MACE-MPA-0 (machine-learned potential) run on Zn2SnSiAs2P2 [P1] finished: bulk modulus = 71 GPa